Simulation summary

MACE-MPA-0 (machine-learned potential) gives neutral antisite tungsten on the niobium sublattice in MoWNb (P3m1, #156) (relative to the pure elements, supercell of 27 atoms) a formation energy of 0.04 eV.
r²SCAN predicts that a neutral platinum monovacancy in NiPtFeMn (P4mm, #99) (relative to the pure elements, supercell of 32 atoms) (remark: doubtful: it includes the strain energy of another functional's geometry) has a formation energy of 2.08 eV.
r²SCAN gives a neutral S vacancy in Cd2SSe (P4/mmm) (32-atom cell, from the pure elements) a formation energy of 2.47 eV.
LDA predicts that neutral antisite hafnium on the zirconium sublattice in ZrHf2Se6 (P-3m1, #164) (relative to the pure elements, supercell of 36 atoms) (remark: doubtful: it includes the strain energy of another functional's geometry) has a formation energy of 0.12 eV.
PBEsol+D3 gives a neutral Si vacancy in SnSi2O6 (C2/c) (36-atom cell, from the pure elements) (remark: doubtful: it includes the strain energy of another functional's geometry) a formation energy of 14.79 eV.
rVV10 gives a neutral P-on-Cr antisite in CrPS4 (C2/m) (36-atom cell, from the pure elements) a formation energy of 2.27 eV.
revPBE predicts that a neutral nitrogen monovacancy (site 2 of 6) in Al3InSc2N6 (Amm2, #38) (relative to the pure elements, supercell of 24 atoms) (remark: doubtful: it includes the strain energy of another functional's geometry) has a formation energy of 1.99 eV.
r²SCAN gives a neutral oxygen interstitial in α-cristobalite GeO2 (P41212, #92) (24-atom supercell, Ge-rich conditions) (remark: doubtful: it includes the strain energy of another functional's geometry) a formation energy of 4.28 eV.
LDA gives a neutral lead monovacancy (next to 4 S and 2 Te) in Pb5S4Te (I4/m, #87) (relative to the pure elements, supercell of 30 atoms) a formation energy of 1.65 eV.
r²SCAN gives a neutral monovacancy in hcp Ru (relative to the pure elements, supercell of 36 atoms) a formation energy of 2.84 eV.
PET-OMat-S (machine-learned potential) predicts that a neutral In vacancy (site 3 of 4) in In4P3As (R3m) (under +1% of biaxial strain in the (0001) plane ({111} on the underlying cubic axes), 32-atom cell, from the pure elements) has a formation energy of 3.58 eV.
PET-MAD-S 1.6 (machine-learned potential) gives a neutral indium monovacancy in Heusler InAg2Li (Fm-3m, #225) (relative to the pure elements, supercell of 32 atoms) a formation energy of 1.49 eV.
PBE predicts that a neutral Ti interstitial in Ti3Ta3Al2C4 (P-3m1) (48-atom cell, from the pure elements) (remark: doubtful: it includes the strain energy of another functional's geometry) has a formation energy of 3.30 eV.
MACE-MPA-0 (machine-learned potential) gives a neutral silicon monovacancy (site 1 of 4) in TaTiSi4 (Amm2, #38) (relative to the pure elements, supercell of 30 atoms) a formation energy of 0.66 eV.
PBEsol gives a neutral Cu interstitial in zinc-blende ZnS (F-43m) (32-atom cell, Zn-rich) (remark: doubtful: it includes the strain energy of another functional's geometry) a formation energy of 2.63 eV.
vdW-DF-cx gives neutral copper in an interstitial position in Sn3TiSe8 (P-3m1, #164) (relative to the pure elements, supercell of 36 atoms) (remark: doubtful: it includes the strain energy of another functional's geometry) a formation energy of 0.40 eV.
PBE predicts that a neutral tungsten monovacancy in MoW2 (P-3m1, #164) (27-atom supercell, Mo-rich conditions) has a formation energy of 3.15 eV.
PET-OMat-S+D3(BJ) (machine-learned potential) predicts that a neutral Cl interstitial in Ag4Br3Cl (Pm-3m) (32-atom cell, from the pure elements) has a formation energy of 0.10 eV.
PET-OMat-S (machine-learned potential) predicts that neutral antisite aluminum on the scandium sublattice in Al2ScYN4 (P2/m, #10) (relative to the pure elements, supercell of 32 atoms) has a formation energy of 1.95 eV.
PET-OMat-S+D3(BJ) (machine-learned potential) gives neutral antisite sulfur on the selenium sublattice (site 3 of 3) in GaIn3Se3S (P3m1, #156) (relative to the pure elements, supercell of 32 atoms) a formation energy of -0.26 eV.
PBEsol predicts that a neutral As vacancy (site 3 of 4) in Sr4Pt3AuAs4 (Pmm2) (24-atom cell, from the pure elements) (remark: doubtful: it includes the strain energy of another functional's geometry) has a formation energy of 3.19 eV.
MACE-MPA-0 (machine-learned potential) gives a neutral nitrogen monovacancy in rock-salt HfN (Fm-3m, #225) (32-atom supercell, N-rich conditions) a formation energy of 3.16 eV.
PBEsol predicts that a neutral Mg vacancy in Li2MgPb (P63/mmc) (24-atom cell, from the pure elements) (remark: doubtful) has a formation energy of 0.96 eV.
PET-OMat-S (machine-learned potential) gives a neutral As vacancy in Al2PAs (R3m) (28-atom cell, from the pure elements) a formation energy of 3.43 eV.